Crystal & System & Functional & Remark & Result \\
\hline
surface reaction Al(C$_{2}$H$_{5}$)$_{2}$Cl* → Al(C$_{2}$H$_{5}$)$_{2}$* + Cl* over η2-CuAl(001) (Al/Cu termination, b < c < a setting) & - & rev-vdW-DF2 & - & Al-Cl distance in the transition state (breaking bond) 5.42 Å; magnitude of the transition state's imaginary frequency (rigid slab) 30 cm-1; net Bader charge on the adsorbate in the transition state -0.63 e; zero-point correction to the forward barrier -0.01 eV \\
elementary step *Al(CH$_{3}$CH(CH$_{2}$)CH$_{3}$)2Cl → *Al(CH$_{3}$CH(CH$_{2}$)CH$_{3}$)2 + *Cl over the Al-terminated Ni$_{2}$Al$_{3}$ (10$\bar{1}$1) facet & - & rev-vdW-DF2 & - & Al-Cl distance in the transition state (breaking bond) 2.88 Å; magnitude of the transition state's imaginary frequency (rigid slab) 82 cm-1; net Bader charge on the adsorbate in the transition state -1.33 e; zero-point correction to the forward barrier 0.03 eV \\
the reaction AlCl3* → AlCl2* + Cl* on Al-terminated RuAl(100) precovered with 13.0 F per nm² & 1.07 nm² cell & rev-vdW-DF2 & the barrier may be too high, as the path starts above the reactants' lowest state; the saddle has no imaginary mode on a rigid slab; the surface itself rearranges; the layer rearranges into a higher form than its reference, and a lower one may exist & Al-Cl distance in the transition state (breaking bond) 2.80 Å; net Bader charge on the adsorbate in the transition state 0.13 e; zero-point correction to the forward barrier 0.00 eV \\